crystal, symmetry, system, theory, remark, surface energy per unit area [J/m^2], lab value
(11-20)-oriented InAuSb2 surface, "R3m, no. 160", 4.5 Å thick film, PBE, -, 0.31, -
titanium(IV) oxide (TiO2), "Pnma, no. 62", "(001) face, 4.5 Å thick film", Buckingham (force field), -, 0.73, "TiO2 (rutile, P42/mnm): mean surface energy 2.2 J/m² (surface enthalpy)"
(100)-oriented CrPAs surface, "C2/m, no. 12", 10.9 Å thick film, SevenNet-0 (machine-learned potential), -, 1.05, -
CdHgSe2, P3m1, "(11-20) surface, 4.3 Å film", PBE, doubtful: it includes the strain energy of another functional's geometry, 0.22, -